Calculated properties

## monoclinic strontium phosphide SrP2 in P21/c, No. 14, selenium substituting for phosphorus, Wyckoff position 4e at (0.29, 0.63, 0.93)
hybrid DFT (HSE06) results
remark: further charges may be stable
(-1/+1) thermodynamic transition level above the valence band edge: 0.74 eV
(-1/+1) thermodynamic transition level below the conduction band edge: 0.71 eV

## monoclinic mercury zinc telluride HgZn2Te3 in Cc, No. 9, aluminum substituting for zinc, 4a (0.0, 0.42, 0.0), allowed μ_i giving the lowest defect ΔH_f
r2SCAN+rVV10 with HSE06 band edges results
formation energy (charge +1, Fermi level at VBM): -0.47 eV
formation energy (charge 0, Fermi level at VBM): 0.96 eV

## rhombohedral ordered Mg0.5Zn0.5Te0.5Se0.5 in R3m, No. 160, vacant tellurium site
r2SCAN+rVV10 with HSE06 band edges results
E_ZPL (hole capture, initial charge +1): 1.52 eV
reorganisation energy λ for hole capture by a centre of charge +1: 0.96 eV
avg. phonon energy (h⁺ capture at q = +1): 16 meV
lower bound on the Huang–Rhys factor S for hole capture in charge state +1: 60.7
classical hole capture barrier (q = +1): 0.08 eV
emission peak energy for radiative hole capture in charge state +1: 0.57 eV

## TbBi2O4Br in P4/mmm, Se on Br's site
hybrid DFT (HSE06) results
remark: 4f levels left out
(-1/0) thermodynamic transition level above the valence band edge: 1.08 eV
(-1/0) thermodynamic transition level below the conduction band edge: 1.19 eV

## trigonal hafnium aluminum carbide HfAl4C4 in P-3m1, No. 164
DFT (r2SCAN) results
computed band gap with SOC: 0.00 eV

## monoclinic calcium niobium oxide Ca4Nb2O9(001) surface in P21/c, No. 14, top layer half a layer of Ca, then O
DFT (r2SCAN) results
mean E_surf: 1.21 J m-2
offset of the empty surface band minimum below the bulk CBM: 0.74 eV
mean direction-averaged surface stress (tensile positive): -0.2 N/m

## rutile SnO2 in P42/mnm, Ga on Sn's site next to N on O's site
DFT (r2SCAN) results
remark: Ga_Sn–N_O(+4) may not be converged; Ga_Sn–N_O(+3) has rearranged away from the named sites
(+3/+4) thermodynamic transition level above the valence band edge: 0.33 eV

## Ba4La2RuSbO12 in C2/m, neutral La vacancy, La-rich
DFT (r2SCAN) results
formation energy before relaxation: 13.33 eV